the gas-phase reaction HfCl4 + SiH(OSiH3)3 → Hf(Si(OSiH3)3)Cl3 + HCl, second reactant: a molecular model of a hydride; surface modeled: silica by ωB97M-V//ωB97X-D3(BJ) (remark: not checked against measurements; the new group bends back onto the metal, which a surface may not allow) -> Gibbs free energy of the products relative to the reactants at 300 °C and 1 bar 207.6 kJ mol⁻¹, Gibbs free energy of the products relative to the reactants at 400 °C and 1 bar 209.1 kJ mol⁻¹
reaction BBr3(g) + SiH4(g) → BBr2SiH3(g) + HBr(g) by ωB97M-V//ωB97X-D3(BJ) (remark: not checked against measurements) -> Gibbs free energy of the products relative to the reactants at 300 °C and 1 bar 65.8 kJ mol⁻¹, Gibbs free energy of the products relative to the reactants at 400 °C and 1 bar 63.5 kJ mol⁻¹
gas-phase reaction Cu(iPr-amd) + CH3 → Cu(CH3CH(CH3)NC(CH2)NCH(CH3)CH3) + CH4, iPr-amd: N,N'-diisopropylacetamidinate by ωB97M-V//ωB97X-D3(BJ) (remark: this method missed its lab check on transition metals' reaction enthalpies) -> Gibbs free energy of the products relative to the reactants at 300 °C and 1 bar -29.2 kJ mol⁻¹, Gibbs free energy of the products relative to the reactants at 400 °C and 1 bar -28.2 kJ mol⁻¹